{"formula": "F-terminated m-HfO₂(-111) (18.3 F nm⁻²)", "case": "O atom (bonded to O and 3 Hf of the surface) of adsorbed atomic O, adsorbed at an areal density of 0.76/nm²", "xc": "HSE06 ΔSCF on r2SCAN+rVV10 geometries", "remark": "not checked against measurements; the surface is metastable, as it has a lower form; a bond of the surface opens; less sure, as electrons probably drifted into a level that the hole pulls down", "O 1s BE shift from O with 2 bonded H neighbors in H₂O vapor [eV]": 0.78}
{"formula": "amorphous phase of In-Ga-Zn-O with 3:2:1 cation stoichiometry", "case": "O atom (of a hydroxyl; neighbours Ga at 2.10 Å (which has 5 O), In at 2.14 Å (5 O), In at 2.33 Å (6 O); H at 0.973 Å; 0.97 Å from the defect) at interstitial H (charge -1; as a hydroxyl; nearest metals Ga at 2.6 Å, In at 2.7 Å, In at 2.8 Å, In at 3.0 Å and In at 3.4 Å)", "xc": "r2SCAN ΔSCF", "remark": "a learned potential made the glass; it may ionize in a larger cell; metals trap two of the electrons, and in HSE06 such forms are almost never as stable as charge +1; without the cell's charged background, about 0.2 eV higher per unit of positive charge", "O 1s binding energy relative to the average for oxygen in the defect-free film [eV]": 1.56}